First-principles data

## LiMg3S2Br3 (P3m1)
r²SCAN+rVV10 results
calculated band gap: 2.8 eV

## ordered In$_{0.5}$Ga$_{0.5}$Se$_{0.5}$S$_{0.5}$ (P$\bar{3}$m1)
HSE06+D3 results
calculated band gap: 1.7 eV

## Pb$_2$MgF$_6$ (P2$_1$/c)
hybrid DFT (HSE06) results
calculated band gap: 6.1 eV

## Li$_5$CoN$_3$ (C2/m), spin-unpolarized
DFT (r2SCAN) results
calculated band gap: 0.0 eV

## Sr$_2$Co$_2$O$_5$ (Pbam)
PBE+U results
calculated band gap: 0.0 eV

## KBa3SnSb (R3m)
hybrid DFT (HSE06) results
calculated band gap: 0.8 eV

## Ba$_3$Tb$_2$O$_5$I$_2$ (I4/mmm)
hybrid DFT (HSE06) results
remark: 4f levels left out
calculated band gap: 4.8 eV

## LuBiO$_2$Se (Cmcm)
HSE06+D3 results
calculated band gap: 2.2 eV

## Na$_4$Ag$_3$F$_8$ (Cmmm)
DFT (r2SCAN) results
calculated band gap: 0.0 eV

## Sr2Mn9Sn8 (Cm)
DFT (r2SCAN) results
calculated band gap: 0.0 eV

## KMn3O4 (I-4)
hybrid DFT (HSE06) results
calculated band gap: 2.5 eV

## La2Al3 (Cmcm)
DFT (r2SCAN) results
calculated band gap: 0.0 eV

## TlAuS$_2$ (C2/c)
hybrid DFT (HSE06) results
calculated band gap: 1.3 eV

## AgPtAsS$_2$ (Cmc2$_1$)
hybrid DFT (HSE06) results
calculated band gap: 0.7 eV

## NaGeB$_3$ (R$\bar{3}$m)
DD-RSH-CAM with spin-orbit coupling results
calculated band gap: 3.5 eV

## Ba2CdAlSi2 (P-6m2)
DFT (r2SCAN) results
calculated band gap: 0.0 eV

## NaTiVO$_4$ (P2$_1$/m)
hybrid DFT (HSE06) results
calculated band gap: 2.4 eV

## NbBr$_5$ (niobium(V) bromide) (C2/m)
hybrid DFT (HSE06) results
calculated band gap: 2.5 eV
observed: NbBr5 (phase not stated): band gap 2.0 eV

## LaRhS$_3$ (Pnma)
hybrid DFT (HSE06) results
calculated band gap: 1.2 eV

## CuTeSeBr (P2$_1$2$_1$2$_1$)
hybrid DFT (HSE06) results
calculated band gap: 1.6 eV

## HClO (hypochlorous acid) (I$\bar{4}$)
r²SCAN+D4 results
calculated band gap: 3.1 eV

## NaMg$_3$AlS$_5$ (Cm)
hybrid DFT (HSE06) results
calculated band gap: 3.2 eV

## Li$_5$CuO$_3$ (C2/m)
hybrid DFT (HSE06) results
calculated band gap: 3.2 eV

## SrRhPd4As3 (Cmcm)
DFT (r2SCAN) results
calculated band gap: 0.0 eV

## LiZr$_2$Ni$_2$ (P4/mbm)
DFT (r2SCAN) results
calculated band gap: 0.0 eV

## Ni$_4$P$_7$ (R3)
DFT (r2SCAN) results
calculated band gap: 0.0 eV

## CsAg2ICl2 (P21/m)
DD-r²SCANH with spin-orbit coupling results
calculated band gap: 4.5 eV

## HfTiN2Br2 (Pmmn)
hybrid DFT (HSE06) results
calculated band gap: 0.9 eV

## Na$_2$MgSe$_2$ (Pbcn)
hybrid DFT (HSE06) results
calculated band gap: 3.2 eV

## TlSe-type In$_{0.5}$Ga$_{0.5}$Se
hybrid DFT (HSE06) results
calculated band gap: 0.2 eV

## Cs2BiCuCl6 (P63mc)
hybrid DFT (HSE06) results
calculated band gap: 3.2 eV

## Cs$_3$RbBiH (Cmc2$_1$)
hybrid DFT (HSE06) results
calculated band gap: 1.1 eV